Within PET-OMat-S (machine-learned potential), Si2GeC (space group P-4m2) is found to have a volume of 15.3 Å³ per atom.

Within r2SCAN, Sn substituting for P (site 1 of 2) in Zn3P2 (space group Ia-3) (1 in 16) is found to have a theoretical energy gap between occupied and unoccupied states of 0.000 eV.

Within PBEsol, the (010) surface of Ga2Al3NP4 (space group Cm) (5.6-Å-thick slab) is found to have a valence band maximum below the vacuum level of 5.54 eV.

The (010) surface of Bi3SbS2Te4 (space group Cm) (8.4-Å-thick slab) was studied in LDA, where its CBM depth below vacuum equals 4.45 eV.

The (100) surface of LaSiGeTaO8 (space group I-4m2) (10.4 Å film) was studied in HSE06@PBE, where its theoretical E_g^dir equals 4.501 eV.

Within PBE, the (010) surface of ordered Sn0.5Ge0.5O2 (space group P2_1/c) (7.0-Å-thick slab) is found to have a CBM depth below vacuum of 6.31 eV.

HfTiGe2Te8 (space group Cm) was studied in HSE06, where its theoretical band gap equals 0.68 eV.

The (100) surface of Ag2PdSn (space group Pmmn) (7.0 Å film) was studied in LDA, where its average DOS within approximately ±0.2 eV of the Fermi level equals 0.407 states/eV per atom.

Within PBEsol, a neutral Li vacancy in LiF (space group Fm-3m) (periodic cell with 32 atoms) is found to have an average nearest-neighbor outward relaxation at the defect site of 0.092 angstrom and a largest displacement of a host atom of 0.092 angstrom.

Sb substituting for Ge in a sheet of SiGeS2Se2 (25% Sb) was studied in PBEsol, where its average DOS within approximately ±0.4 eV of the Fermi level equals 0.146 states/eV per atom.

Within PBE, the (11-20) surface of HgCd2S2Se (space group P3m1) (6.4-Å-thick slab) is found to have a CBM depth below vacuum of 4.36 eV.

The (10-11) surface of GeP3 (space group R-3m) (10.3-Å-thick slab) was studied in PBE (remark: doubtful: it includes the strain energy of another functional's geometry), where its specific surface energy equals 0.49 J m⁻².

A two-dimensional (2D) nanosheet of 24H-CdI2 (3-layer-thick film) was studied in PBE+D3(BJ), where its cleavage energy equals 0.22 J m⁻².

Within MACE-MPA-0 (machine-learned potential), CoWMo2Si8 (space group Immm) is found to have a formation enthalpy of -0.32 eV atom⁻¹.

A neutral Mo vacancy (site 2 of 2) in W3AlMo2N6 (space group Cm) (36-atom host supercell, chemical potentials taken from the elemental phases) was studied in r2SCAN (remark: doubtful: it includes the strain energy of another functional's geometry), where its formation enthalpy equals -0.01 eV.

Within HSE06, Cu6In3ScGa2O12 (space group P-31m) (remark: doubtful: it includes the strain energy of another functional's geometry) is found to have an E_mix (ref. Cu2InGaO4 and Cu2InScO4, both P-3m1) of 5.039 meV/atom.

A neutral In vacancy in AlCu2InO4 (space group P-3m1) (periodic cell with 32 atoms) was studied in PBE0+D3(BJ)-ATM, where its theoretical maximum bandgap in the neighbourhood of the Fermi energy equals 1.117 eV, its theoretical energy gap between occupied and unoccupied states equals 0.000 eV, its total spin magnetic moment of the cell equals 3 μB and its largest atomic spin magnetic moment equals 0.292 μB.

Sr3In (space group Fm-3m) was studied in PET-MAD-S 1.6 (machine-learned potential), where its bulk elastic modulus equals 20 GPa.

The (100) surface of Si2CN4 (space group Aea2) (5.5-Å-thick slab) was studied in LDA, where its theoretical E_g^dir equals 3.514 eV.

An In substitutional on Si (site 9 of 9) in CSi3 (space group Pm) (1 out of 18) was studied in MACE-MPA-0 (machine-learned potential), where its substitution energy E_sub equals 0.71 eV.

Ti6CN5 (space group C2/m) was studied in SevenNet-0 (machine-learned potential), where its formation enthalpy equals -1.67 eV atom⁻¹.

The (110) surface of half-Heusler ScPdSb (4.4-Å-thick slab) was studied in SevenNet-0 (machine-learned potential), where its specific surface energy equals 0.99 J m⁻².

The (10-10) surface of D019 NbCo3 (9.0-Å-thick slab) was studied in r2SCAN, where its work function Φ equals 4.20 eV.

The (110) surface of K2MgMnF6 (space group C2/m) (9.3-Å-thick slab) was studied in LDA, where its CBM depth below vacuum equals 1.84 eV.

A (010)-oriented film of ordered Hf0.5Ti0.5Si (slab thickness of about 10 Å, indexed in the ordered cell, Hf atoms nearest the surface replaced with Nb) was studied in PBE, where its average DOS within approximately ±0.2 eV of the Fermi level equals 0.686 states/eV per atom, its degree of spin polarisation around E_F equals -6.23 % and its largest atomic spin magnetic moment equals 0.107 μB.

α-quartz SiO2 (space group P3121) was studied in PBEsol, where its cell parameter a equals 4.959 angstrom and its lattice parameter c equals 5.452 angstrom. Measurements on it find a = 4.913, c = 5.405 Å (alpha quartz, 298 K, X-ray powder diffraction).

An As substitutional on O (site 1 of 5) in In2PO5 (space group P-1) (1 out of 20) was studied in PBEsol, where its total spin magnetic moment of the cell equals 1 μB and its largest atomic spin magnetic moment equals 0.294 μB.

AgLi3 (space group Fm-3m) was studied in PW91, where its average DOS within approximately ±0.4 eV of the Fermi level equals 0.352 states/eV per atom.

Within r2SCAN, the (111) surface of L12 ScPt3 (space group Pm-3m) (6.9-Å-thick slab) is found to have a work function Φ of 4.89 eV.

The (001) surface of fcc Fe (space group Fm-3m) (3.5-Å-thick slab) was studied in revPBE (remark: not the ground state), where its electronic density of states at the Fermi level N(E_F) equals 0.829 states/eV per atom, its degree of spin polarisation around E_F equals -44.79 % and its largest atomic spin magnetic moment equals 2.785 μB.

A two-dimensional (2D) nanosheet of BiTaSe4 (space group Cm) (layer count 1) was studied in PBE+D3(BJ), where its average DOS within approximately ±0.2 eV of the Fermi level equals 0.272 states/eV per atom.

Within PBEsol, a neutral Ti vacancy in C49-TiSi2 (silicon-rich, 30 atoms/cell) is found to have a formation enthalpy of 0.98 eV.